{"compound": "ZrTe2Br5", "space_group": "C2/m", "method": "r2SCAN, with a core hole", "average Te 3d5/2 binding energy (core-hole method) [eV]": 572.78, "range of Te 3d5/2 core-level binding energies across sites [eV]": 0.36}
{"compound": "Tl2In2Te3", "space_group": "R-3m", "system": "element: Te", "method": "r2SCAN, with a core hole", "average Te 3d5/2 binding energy (core-hole method) [eV]": 572.77, "range of Te 3d5/2 core-level binding energies across sites [eV]": 1.55}